Calculated properties

According to RPBE on rescaled r2SCAN geometries, a free-standing 1.86 nm thick (111) film of Cu [Fm-3m] (9 atomic layers, with 9 H atoms/nm² adsorbed in an ordered layer on the top face, 300 K, current along [10-1]) (remark: not checked against measurements) has a ballistic-limit G/W of 18.7 G₀/nm, an area-specific ballistic conductance G_bal/A of 0.757 ×10¹⁵ S/m², a Sharvin conductance per unit area relative to the bulk value of 0.677, a relative conductivity σ/σ_bulk (constant-τ approximation, same τ for both) of 0.507 and a G_bal/G_bal,clean along the same crystal direction of 0.671.

At the PBEsol on rescaled r2SCAN geometries level, a freestanding (0001) thin film (t = 1.75 nm) of molybdenum phosphide [P-6m2] (11 atomic layers, both faces Mo-terminated, 300 K, current along [11-20]) (remark: not checked against measurements) shows a ballistic-limit G/W of 14.0 G₀/nm, an area-specific ballistic conductance G_bal/A of 0.624 ×10¹⁵ S/m², a Sharvin conductance per unit area relative to the bulk value of 0.993 and a relative conductivity σ/σ_bulk (constant-τ approximation, same τ for both) of 0.632.

At the r2SCAN meta-GGA level, a freestanding (111) thin film (t = 0.82 nm) of cobalt disilicide [Fm-3m] (8 atomic layers, both faces Si-terminated and cut 1.53 Å above the next Si layer, 300 K, current along [10-1]) (remark: not checked against measurements) shows a ballistic-limit G/W of 6.22 G₀/nm, an area-specific ballistic conductance G_bal/A of 0.589 ×10¹⁵ S/m², a Sharvin conductance per unit area relative to the bulk value of 0.738 and a relative conductivity σ/σ_bulk (constant-τ approximation, same τ for both) of 0.694.

According to RPBE on rescaled r2SCAN geometries, a freestanding (111) thin film (t = 0.78 nm) of ruthenium aluminide [Pm-3m] (9 atomic layers, both faces Al-terminated, with 6.5 N atoms/nm² adsorbed in an ordered layer on the top face, 300 K, current along [1-21]) (remark: not checked against measurements) has a ballistic-limit G/W of 4.29 G₀/nm, an area-specific ballistic conductance G_bal/A of 0.424 ×10¹⁵ S/m², a Sharvin conductance per unit area relative to the bulk value of 0.318, a relative conductivity σ/σ_bulk (constant-τ approximation, same τ for both) of 0.166 and a G_bal/G_bal,clean along the same crystal direction of 0.822.

At the RPBE on rescaled r2SCAN geometries level, a freestanding (100) thin film (t = 0.69 nm) of niobium arsenide [I4₁md] (4 atomic layers, with 2.4 H atoms/nm² adsorbed in an ordered layer on the top face, 300 K, current along [010]) (remark: not checked against measurements; a slightly lower magnetic state may exist) shows a ballistic conductance per unit width for a Fermi level shift of -0.2 eV of 3.01 G₀/nm, a ballistic conductance per unit width for a Fermi level shift of -0.1 eV of 3.18 G₀/nm, a ballistic conductance per unit width for a Fermi level shift of +0.1 eV of 3.42 G₀/nm and a ballistic conductance per unit width for a Fermi level shift of +0.2 eV of 2.68 G₀/nm.

At the RPBE on rescaled r2SCAN geometries level, a freestanding (110) thin film (t = 0.38 nm) of nickel disilicide [Fm-3m] (2 atomic layers, 300 K, current along [001]) (remark: not checked against measurements) shows a ballistic conductance per unit width for a Fermi level shift of -0.2 eV of 3.50 G₀/nm, a ballistic conductance per unit width for a Fermi level shift of -0.1 eV of 3.22 G₀/nm, a ballistic conductance per unit width for a Fermi level shift of +0.1 eV of 3.84 G₀/nm and a ballistic conductance per unit width for a Fermi level shift of +0.2 eV of 4.52 G₀/nm.

At the r2SCAN meta-GGA level, a freestanding (110) thin film (t = 0.67 nm) of tungsten [Im-3m] (3 atomic layers, with 7 O atoms/nm² adsorbed in an ordered layer on the top face, 300 K, current along [1-1-1]) (remark: not checked against measurements) shows a ballistic conductance per unit width for a Fermi level shift of -0.2 eV of 7.90 G₀/nm, a ballistic conductance per unit width for a Fermi level shift of -0.1 eV of 7.62 G₀/nm, a ballistic conductance per unit width for a Fermi level shift of +0.1 eV of 8.21 G₀/nm and a ballistic conductance per unit width for a Fermi level shift of +0.2 eV of 8.66 G₀/nm.

According to r2SCAN meta-GGA, a freestanding (111) thin film (t = 4.95 nm) of scandium trialuminide [Pm-3m] (21 atomic layers, 300 K, current along [10-1]) (remark: not checked against measurements) has a ballistic conductance per unit width for a Fermi level shift of -0.2 eV of 27.7 G₀/nm, a ballistic conductance per unit width for a Fermi level shift of -0.1 eV of 26.5 G₀/nm, a ballistic conductance per unit width for a Fermi level shift of +0.1 eV of 25.1 G₀/nm and a ballistic conductance per unit width for a Fermi level shift of +0.2 eV of 23.9 G₀/nm.

At the RPBE on rescaled r2SCAN geometries level, a freestanding (100) thin film (t = 1.28 nm) of nickel monosilicide [Pnma] (20 atomic layers, both faces Si-terminated and cut 0.87 Å above the next Ni layer, 300 K, current along [001]) (remark: not checked against measurements) shows a ballistic conductance per unit width for a Fermi level shift of -0.2 eV of 6.42 G₀/nm, a ballistic conductance per unit width for a Fermi level shift of -0.1 eV of 6.00 G₀/nm, a ballistic conductance per unit width for a Fermi level shift of +0.1 eV of 5.38 G₀/nm and a ballistic conductance per unit width for a Fermi level shift of +0.2 eV of 5.52 G₀/nm.

At the r2SCAN meta-GGA level, a freestanding (111) thin film (t = 0.92 nm) of titanium aluminide [P4/mmm] (indices of the four-atom cell, 4 atomic layers, 300 K, current along [11-2]) (remark: not checked against measurements; magnetic here, unlike the bulk, perhaps spuriously; functionals differ widely on its moments) shows a ballistic conductance per unit width for a Fermi level shift of -0.2 eV of 5.94 G₀/nm, a ballistic conductance per unit width for a Fermi level shift of -0.1 eV of 6.27 G₀/nm, a ballistic conductance per unit width for a Fermi level shift of +0.1 eV of 6.57 G₀/nm and a ballistic conductance per unit width for a Fermi level shift of +0.2 eV of 6.18 G₀/nm.

According to PBEsol + non-self-consistent spin-orbit coupling on rescaled r2SCAN geometries, a freestanding (110) thin film (t = 0.82 nm) of ruthenium monosilicide [Pm-3m] (4 atomic layers, 300 K, current along [001]) (remark: not checked against measurements) has a ballistic conductance per unit width for a Fermi level shift of -0.2 eV of 8.19 G₀/nm, a ballistic conductance per unit width for a Fermi level shift of -0.1 eV of 8.47 G₀/nm, a ballistic conductance per unit width for a Fermi level shift of +0.1 eV of 8.55 G₀/nm and a ballistic conductance per unit width for a Fermi level shift of +0.2 eV of 8.31 G₀/nm.

At the PBEsol on rescaled r2SCAN geometries level, a freestanding (110) thin film (t = 2.27 nm) of tungsten disilicide [I4/mmm] (10 atomic layers, 300 K, current along [1-10]) (remark: not checked against measurements) shows a ballistic conductance per unit width for a Fermi level shift of -0.2 eV of 9.30 G₀/nm, a ballistic conductance per unit width for a Fermi level shift of -0.1 eV of 8.42 G₀/nm, a ballistic conductance per unit width for a Fermi level shift of +0.1 eV of 10.9 G₀/nm and a ballistic conductance per unit width for a Fermi level shift of +0.2 eV of 10.6 G₀/nm.